{"formula": "vacuum-separated HfO2 (-111) slab containing 6 cation layers and constructed from the monoclinic structure (space group P21/c)", "case": "bare, doped with 1 Nb for Hf and 1 N for O per 44 Å² cell, dopants in the second cation layer", "xc": "r2SCAN+rVV10", "remark": "not checked against measurements", "solution energy (taking up monoclinic NbON and giving off monoclinic HfO2) [eV per Nb]": 0.412, "doping-induced change in the vacuum level difference (dopant-side surface minus opposite surface) [eV]": 0.15}